Simulation summary

When cubic perovskite SrCrO3 is calculated with DFT (PBEsol), the a-axis resistivity at room temperature is 15 micro-ohm cm, the ρ (I ∥ b) at room temperature is 78 micro-ohm cm and the electrical resistivity along the c axis at room temperature is 78 micro-ohm cm. Measurements on SrCrO3 (Pm-3m) find a resistivity of 400 μΩ cm (perovskite, 300 K).
We ran r2SCAN meta-GGA on orthorhombic TiRhSi (Pnma, No. 62) and found that its a-axis resistivity at room temperature is 160 micro-ohm cm, its ρ (I ∥ b) at room temperature is 110 micro-ohm cm and its electrical resistivity along the c axis at room temperature is 94 micro-ohm cm.
When CuAl2-type Ta2Ni (I4/mcm) is calculated with PBEsol+SOC, the a-axis resistivity at room temperature is 64 micro-ohm cm and the electrical resistivity along the c axis at room temperature is 39 micro-ohm cm.
We ran PBEsol+SOC on SrPt3P (P4/nmm) and found that its a-axis resistivity at room temperature is 110 micro-ohm cm and its electrical resistivity along the c axis at room temperature is 71 micro-ohm cm.
We ran PBEsol+SOC on hexagonal ScTe (P63/mmc, No. 194) and found that its a-axis resistivity at room temperature is 58 micro-ohm cm and its electrical resistivity along the c axis at room temperature is 110 micro-ohm cm.
When tetragonal La5BiTe4 (I4/mmm, No. 139) is calculated with PBEsol+SOC, the a-axis resistivity at room temperature is 26 micro-ohm cm and the electrical resistivity along the c axis at room temperature is 31 micro-ohm cm.
When epsilon-TaN (P-62m, No. 189) is calculated with PBEsol+SOC, the a-axis resistivity at room temperature is 12 micro-ohm cm and the electrical resistivity along the c axis at room temperature is 12 micro-ohm cm. When TaN (P-62m) is measured, the resistivity is 128 μΩ cm (ε).
We ran PBEsol+SOC on AuCd-type MoPt and found that its a-axis resistivity at room temperature is 20 micro-ohm cm, its ρ (I ∥ b) at room temperature is 18 micro-ohm cm and its electrical resistivity along the c axis at room temperature is 44 micro-ohm cm.
When hexagonal Mn2Ge (P-62m, No. 189) is calculated with DFT (PBEsol), the a-axis resistivity at room temperature is 54 micro-ohm cm and the electrical resistivity along the c axis at room temperature is 24 micro-ohm cm.
When Ti2AlC (R-3m) is calculated with r2SCAN meta-GGA, the a-axis resistivity at room temperature is 11 micro-ohm cm and the electrical resistivity along the c axis at room temperature is 51 micro-ohm cm. Measurements on Ti2AlC (211 MAX phase, P63/mmc) find a resistivity of 36 μΩ cm (300 K). Measurements on Ti2AlC (P63/mmc) find a resistivity of 22.6 μΩ cm (298 K, electrical conductivity).
When orthorhombic Ca4PtGa3 (Pmm2, No. 25) is calculated with r2SCAN meta-GGA, the a-axis resistivity at room temperature is 30 micro-ohm cm, the ρ (I ∥ b) at room temperature is 38 micro-ohm cm and the electrical resistivity along the c axis at room temperature is 140 micro-ohm cm.
We ran r2SCAN meta-GGA on orthorhombic TaTe3 (Cmcm, No. 63) and found that its a-axis resistivity at room temperature is 30 micro-ohm cm, its ρ (I ∥ b) at room temperature is 460 micro-ohm cm and its electrical resistivity along the c axis at room temperature is 71 micro-ohm cm.